Within r2SCAN meta-GGA, tetragonal ZrAgIn2 (P4/mmm) is found to have a formation energy of -0.3 eV atom⁻¹.
hexagonal NbB4 (P63/mmc) was studied in PET-OMAD-S (machine-learned potential) (remark: without LO-TO splitting), where its maximum zone-center phonon frequency (no LO-TO splitting) equals 906 cm⁻¹.
Sn3Si5GeC3 (Cm) (+3% biaxial strain in the (001) plane) was studied in r2SCAN meta-GGA (remark: without LO-TO splitting), where its maximum zone-center phonon frequency (no LO-TO splitting) equals 706 cm⁻¹.
tetragonal Li2PbGeSe4 (I-42m) was studied in GGA-PBEsol, where its frequency of the lowest Γ-point optical mode (negative values denote imaginary frequencies) equals 16.61 cm⁻¹, its direction-averaged optical dielectric constant equals 9.998, its orientationally averaged refractive index in the long-wavelength limit equals 3.162 and its signed birefringence (nε − nω) equals 0.052.
cubic Cu3Si (Pm-3m) was studied in r2SCAN meta-GGA, where its ρ(300 K) equals 5 μΩ cm. Experiment gives Cu3Si (phase not stated) a resistivity of 53 μΩ cm (film, 293 K).
Within GGA-PBEsol, monoclinic ordered Ba2ZnAs0.5P1.5 (Cm) is found to have a mh* (harmonic average over directions) of 0.468 m_0, a G_Hill of 21.55 GPa, a Young's modulus E in the Hill approximation of 55.67 GPa, a highest Γ-point phonon frequency of the simulation cell of 271.4 cm⁻¹, an energy of mixing ΔE_mix (reference states: Ba2ZnAs2 and Ba2ZnP2, both in space group Ibam) of 1.760 meV per atom and a Hill-averaged Poisson ratio of 0.291.
Ti3WO8 (Immm) was studied in HSE06 hybrid DFT, where its magnetic moment per atom equals 0.2 μ_B/atom.
BeSe (P-3m1) was studied in rVV10, where its calculated lowest direct bandgap equals 3.964 eV. As measured, BeSe (zincblende, F-43m) has a smallest direct gap of 5.5 eV (direct gap at zone centre).
triclinic TaN2F4 (P-1) (+3% uniaxial strain along [001], other dimensions held) was studied in DFT-LDA, where its density of electronic states g(E) within roughly 0.2 eV on either side of the Fermi level equals 0.654 states/eV per atom.
Within rVV10, trigonal ordered Hf0.5Ti0.5S0.25Se1.75 (P3m1) (-1% biaxial strain in the (0001) plane) is found to have a density of electronic states g(E) within roughly 0.4 eV on either side of the Fermi level of 0.287 states/eV per atom, an elastic strain energy of 1.785 meV per atom and a mean in-plane stress (negative in compression) of -1.274 GPa.
Within r2SCAN meta-GGA, monoclinic NaAgF2 (P21/m) (+2% uniaxial strain along [100]) (remark: without LO-TO splitting) is found to have a maximum zone-center phonon frequency (no LO-TO splitting) of 314 cm⁻¹.
Within SevenNet-l3i5 (machine-learned potential), rhombohedral Sc2PbSnO6 (R3) is found to have a C44 of 49.92 GPa, a Hill-averaged Poisson ratio of 0.322, a longitudinal wave velocity of the polycrystalline aggregate of 5.712 km s⁻¹, an aggregate shear-wave velocity VS of 2.927 km s⁻¹ and a θD from elastic constants of 410.6 K.
Within PET-OMat-S (machine-learned potential), monoclinic AlB3SbAs3 (Pm) is found to have a bulk modulus B of 96 GPa.
cubic ordered ZrRhAs0.25P0.75 (P-43m) was studied in GGA-PBEsol, where its average volume per atom equals 18 Å^3/atom.
Within HISS, CsKIn2O2 (Cm) (+3.6% shear strain between [001] and [010]) is found to have a calculated VBM–CBM gap of 1.4 eV.
orthorhombic Ti3Ru2PtFe3Al3 (Imm2) was studied in vdW-DF-cx, where its density of electronic states g(E) within roughly 0.4 eV on either side of the Fermi level equals 0.752 states/eV per atom.
cubic KTaO3 (Pm-3m) (+0.5% uniaxial strain along [110]) was studied in DFT-LDA, where its elastic strain energy equals 0.303 meV per atom and its axial stress under uniaxial loading (tensile positive) equals 1.557 GPa.
Within EV93, monoclinic Cs3K3BrCl2I3 (Cm) (remark: doubtful) is found to have a mh* (harmonic average over directions) of 1.918 m_0.
Within HSE03, rhombohedral ZrNb3C3 (R3m) (at 1.5 GPa) is found to have an average volume per atom of 13 Å^3/atom.
LaIrRh (Imma) was studied in r2SCAN meta-GGA, where its ρ(300 K) equals 39 μΩ cm.
trigonal Bi3Sb2Te (P-3m1) was studied in GGA-PBEsol, where its frequency of the lowest Γ-point optical mode (negative values denote imaginary frequencies) equals 40.35 cm⁻¹.
Within HSE06 hybrid DFT, tetragonal HfZr2Cu (P4/mmm) (-0.8% biaxial strain in the (001) plane) is found to have an average volume per atom of 20 Å^3/atom.
orthorhombic V5Pd (Cmmm) (-2.25% uniaxial strain along [001]) was studied in MEAM (force field) (remark: doubtful: it relaxed to a cell whose proportions differ from the given one's by over 8%), where its average volume per atom equals 14 Å^3/atom.
Ga3AlN4 (I-42m) (+2.4% biaxial strain in the (001) plane, other dimensions held) was studied in r2SCAN meta-GGA, where its average nearest-neighbor distance ⟨dNN⟩ equals 1.942 Å, its minimum first-shell distance around N equals 1.917 Å and its longest N–X distance (X = first-shell neighbor) equals 1.987 Å.
cubic CaAgSb (F-43m) was studied in GGA-PBEsol (remark: doubtful: the gap is so narrow that the bands may be crossed or inverted), where its calculated lowest direct bandgap equals 0.257 eV.
IrNiSb (P4/nmm) was studied in GGA-PBEsol, where its (ρλ)_c equals 43.19 10⁻¹⁶ Ω m².
Within HSE06 hybrid DFT, cubic NiAg7 (Fm-3m) is found to have a calculated VBM–CBM gap of 0.0 eV.
tetragonal BaAgGa3 (I4mm) (+1.6% biaxial strain in the (001) plane) was studied in HSE06 hybrid DFT (remark: without LO-TO splitting), where its maximum zone-center phonon frequency (no LO-TO splitting) equals 169 cm⁻¹.
Within GGA-PBEsol, Li2RhIn (F-43m) is found to have an average volume per atom of 15 Å^3/atom.
Within GGA-PBEsol, Cs2Na3AgF6 (C2) is found to have a formation energy of -2.4 eV atom⁻¹.
rhombohedral ScAl2CNO (R-3m) (+1.5% uniaxial strain along [11-20]) was studied in GGA-PBEsol, where its elastic strain energy equals 2.441 meV per atom and its axial stress under uniaxial loading (tensile positive) equals 4.677 GPa.
TaNb2 (Fd-3m) was studied in GGA-PBEsol, where its formation energy equals 0.1 eV atom⁻¹.